Simulation summary

| crystal | functional | remark | uncharged defect formation energy with solid selenium as the reservoir [eV] |
|---|---|---|---|
| free-standing 2H-MoTe2 monolayer with an adsorbed Se atom | HSE06 | not checked against measurements | 0.92 |